First-principles data

HSE06+D3 run on AuAsTe in Pca21, sheet, 1 layer finished: ionization potential (IP) = 5.03 eV